{"compound": "Y3Pd4In4 intermetallic", "space_group": "No. 71", "method": "r2SCAN", "per-atom electron population of the occupied Y(4d) states": 1.9, "Y 4d-band center vs. EF (occupied states) [eV]": -2.31, "per-atom electron population of the occupied Pd(4d) states": 9.3, "Pd 4d-band center vs. EF (occupied states) [eV]": -3.36, "per-atom electron population of the occupied In(5s) states": 1.1, "In 5s-band center vs. EF (occupied states) [eV]": -5.94}
{"compound": "Rb2HgPtBr6 (rubidium mercury platinum bromide)", "space_group": "No. 225", "method": "r2SCAN+rVV10", "per-atom electron population of the occupied Br(4p) states": 5.5, "Br 4p-band center vs. EF (occupied states) [eV]": -3.37}